Calculated properties

## Ac3O6B [Cmc21], (110)-oriented surface
r2SCAN results
surface energy: 0.63 J/m2